GaInAsBi (R3m) | PBEsol+D3(BJ) (remark: without LO-TO splitting) | top optical phonon: 250 cm-1
In₂Hf₂O₇ (C2/m) | PBEsol (remark: without LO-TO splitting) | top optical phonon: 910 cm-1
SrAl4 (I4/mmm), -3% uniaxial strain along [001] | PET-MAD-S 1.6 (machine-learned potential) (remark: without LO-TO splitting) | top optical phonon: 379 cm-1
AlIn3As4 (P-43m) | PET-OMat-S (machine-learned potential) (remark: without LO-TO splitting) | top optical phonon: 311 cm-1